Computed values

crystal; space group; method; density of states within about 0.2 eV of the Fermi energy [states/eV per atom]
AgNiTe; P4/nmm, tetragonal; LDA; 0.487
Nb2Ru2CN; Pm; HISS; 0.324